At the r2SCAN level, ThCuIn [F-43m] shows a R(450 nm) of 44 %, a R(550 nm) of 50 %, a R(633 nm) of 50 % and a R(650 nm) of 51 %.
At the r2SCAN level, Y2Cu7Al [P-4m2, #115] shows a ΔHf of -0.20 eV atom⁻¹.
At the r2SCAN+rVV10 level, Y7InSe5 [Cmcm] shows a V/N of 25.3 Å³/atom.
At the r2SCAN level, La2RhAl3 [R-3m, #166] shows a mean atoms-in-molecules (AIM) basin volume for La of 22.2 Å^3, a mean atoms-in-molecules (AIM) basin volume for Rh of 26.2 Å^3 and a mean atoms-in-molecules (AIM) basin volume for Al of 18.2 Å^3.
According to r2SCAN, Li2HgS2 [C2/m, #12] has a calculated minimum direct band gap with spin-orbit coupling of 3.02 eV.
At the r2SCAN+rVV10 level, Cu3GaTe4 [R3m] shows a lightness in the CIE L*a*b* color space of 49, a CIE a* of 12, a yellowness (b*) of -9 and a CIELAB chroma of 15.
According to r2SCAN+rVV10, Mo2Te3Se [P3m1, #156] has a nearest-neighbour Mo–Se distance of 2.56 Å and a nearest-neighbour Mo–Te distance of 2.71 Å.
At the r2SCAN level, TaFeCoZn [F-43m, #216] shows a nearest-neighbour Fe–Zn distance of 2.57 Å, a nearest-neighbour Ta–Co distance of 2.57 Å and a nearest-neighbour Ta–Fe distance of 2.57 Å.
According to GW (G₀W₀@r2SCAN), tin(II) monofluorophosphate [P21/c, #14] has a calculated Eg of 5.90 eV.
At the r2SCAN level, AgZnSn [I4/mmm, #139] shows a lightness in the CIE L*a*b* color space of 90, a CIE a* of 1, a yellowness (b*) of -1 and a CIELAB chroma of 1.
At the r2SCAN level, Th2PuP3 [Immm, #71] shows a net magnetization of 0.00 μ_B/atom.
According to r2SCAN shifted to the HSE06 gap, LiNdTi2O6 [Pmc21, #26] (remark: 4f levels left out) has an energy at which direct absorption first reaches 1 per micrometre of 4.84 eV, a calculated energy difference ΔE (absorption onset minus band gap) of 0.12 eV, an energy at which direct absorption first reaches 10 per micrometre of 4.99 eV, a direct optical absorption coefficient α at λ = 589 nm of 0.00 per μm and a η_max of an ideal 0.5 μm thick solar cell (direct transitions only) of 0.0 %.
At the r2SCAN level, CuZnAuO4 [Imma] shows an electron DOS effective mass of 5.3 mₑ, an electron effective density of states (Nc) at room temperature of 3.1e+20 cm^-3, an energy offset of the second conduction band from the first of 0.00 eV, a mh of 3.3 mₑ, a m*_DOS,h of 7.8 mₑ and a valence-band effective DOS at room temperature of 5.4e+20 cm^-3.
According to r2SCAN, Ta3Al5 [Cmmm] has a R(450 nm) of 48 %, a R(550 nm) of 53 %, a R(633 nm) of 55 % and a R(650 nm) of 56 %.
At the r2SCAN+U level, KCo(CO3)(PO4) [P-1, #2] shows a K 3p electron count per atom (filled states) of 6.0, a VBM-referenced center of mass of the occupied K 3p partial DOS of -10.85 eV, a Co 3d electron count per atom (filled states) of 6.9, a VBM-referenced center of mass of the occupied Co 3d partial DOS of -3.44 eV, a C 2p electron count per atom (filled states) of 1.4 and a VBM-referenced center of mass of the occupied C 2p partial DOS of -5.50 eV.
According to r2SCAN, Ni5ZnAl4 [P4/mmm] has an absorption cross section per unit volume of a small sphere in water from 400 to 700 nm of 23 μm²/μm³ and an absorption cross section per unit volume of a small sphere in water from 700 to 1350 nm of 7.6 μm²/μm³.